Computed values

free-standing ZrO₂ slab (parent phase: monoclinic P21/c, orientation: (100), cation layers: 3), nothing adsorbed on either face / r²SCAN on r²SCAN+rVV10 geometries (remark: not checked against measurements) / specific surface energy (mean of both faces): 2.09 J m-2 / relative energy ΔE referenced to monoclinic P21/c bulk: 1205.7 meV per cation / abs. face-to-face vacuum-level offset: 1.18 eV
free-standing HfO₂ slab (parent phase: monoclinic P21/c, orientation: (-111), cation layers: 5), adsorbate density 5 H₂O/44 Å² on each face / one-shot HSE06 on r²SCAN+rVV10 orbitals and geometries (remark: the same calculation in r2SCAN+rVV10 missed its lab check) / specific surface energy (mean of both faces, relative to the crystal and free H2O at 0 K): -0.50 J m-2 / average adsorption energy E_ads per H₂O molecule, referenced to the clean slab (negative if favourable): -0.889 eV
free-standing Hf₀.₅Zr₀.₅O₂ slab (parent phase: monoclinic P21/c, orientation: (010), cation layers: 6), Hf and Zr on alternating planes, each surface covered with 3 H₂O per 27 Å² cell / PBEsol on r²SCAN+rVV10 geometries (remark: the same calculation in r2SCAN+rVV10 missed its lab check) / specific surface energy (mean of both faces, relative to the crystal and free H2O at 0 K): -0.62 J m-2 / average adsorption energy E_ads per H₂O molecule, referenced to the clean slab (negative if favourable): -1.115 eV
free-standing rutile (P42/mnm) TiO₂(001) slab with 3 cation layers, unpassivated, symmetry enforced / r²SCAN on r²SCAN+rVV10 geometries (remark: not checked against measurements; keeps its phase only while its symmetry is held) / specific surface energy (mean of both faces): 2.22 J m-2 / abs. face-to-face vacuum-level offset: 0.00 eV